Simulation summary

RbW₃O₈ (P3̄m1, No. 164) by r2SCAN meta-GGA → largest atom-resolved magnetic moment 1.06 μ_B, saturation magnetisation μ_0M_s 0.00 T, E(lowest non-FM order) − E(FM) -105 meV per magnetic atom